Computed values

Q: What does r2SCAN+SOC give for substitutional C on the P site (C_P) in LaRhP (space group I4₁md) (sublattice concentration 1/10)?
A: The electronic DOS in a window of about ±0.4 eV centered on the Fermi energy is 0.515 states/eV per atom.

Task: estimate the HSE06+D3(BJ) result for As₉Se₂S₄ (space group P1̄).
Answer: electronic DOS in a window of about ±0.4 eV centered on the Fermi energy 0.321 states/eV per atom

Task: estimate the r2SCAN+SOC result for PtGaAl4 (space group Fddd) (remark: doubtful).
Answer: electronic DOS in a window of about ±0.4 eV centered on the Fermi energy 0.226 states/eV per atom

Task: estimate the DFT (r2SCAN) result for substitutional Cl on the Te site (Cl_Te) (site 3 of 3) in La₆GeTe₅ (space group C2/m) (sublattice concentration 1/15).
Answer: electronic DOS in a window of about ±0.4 eV centered on the Fermi energy 0.565 states/eV per atom

Q: What does DFT (r2SCAN) give for substitutional Cd on the Al site (Cd_Al) (site 1 of 2) in AgCu₁₅Al₄ (space group P4/mmm) (x_Cd = 12.5%)?
A: The electronic DOS in a window of about ±0.4 eV centered on the Fermi energy is 0.281 states/eV per atom.

Task: estimate the r2SCAN+SOC result for a neutral H interstitial in Pd4AuAl (space group C2/m) (36-atom cell).
Answer: electronic DOS in a window of about ±0.4 eV centered on the Fermi energy 0.460 states/eV per atom

Q: What does DFT (PBEsol) give for a neutral Co-on-Cu antisite in Co7Cu (space group Fm-3m) (32-atom cell)?
A: The electronic DOS in a window of about ±0.4 eV centered on the Fermi energy is 1.139 states/eV per atom, the spin polarization P close to the Fermi level is -64.16 %, the total spin moment per cell is 46.9 μ_B and the largest local spin magnetic moment μ_spin is 1.671 μ_B.

Task: estimate the hybrid DFT (HSE06) result for substitutional Ba on the Sr site (Ba_Sr) (site 2 of 4) in ordered Sr₀.₇Ca₀.₃ (space group P1̄) (sublattice concentration 1/21).
Answer: electronic DOS in a window of about ±0.4 eV centered on the Fermi energy 0.990 states/eV per atom